Simulation summary

* interstitial H near the interface of nitrided SiO2 on the polar faces of 4H-SiC, 1.5 Å into the amorphous SiO2 from interface 1, the Si face, (0001), of 4H-SiC against nitrided SiO2, bonded to 1 C at charge +2, bonded to 1 C at charge -1: DFT-HSE06 (remark: one site in one model; one charge is only metastable; includes a wider rearrangement of the stack; not converged with the cell's size; this method missed its lab check) defect level (+2/+1) above EV of 4H-SiC -0.42 eV, +2/+1 charge-transition level with respect to the 4H-SiC CBM, positive below it 3.55 eV, trap energy ET − EV for the +2/+1 transition, with respect to the a-SiO2 valence band 2.13 eV, (+2/+1) charge transition level below the CBM of amorphous SiO2 5.34 eV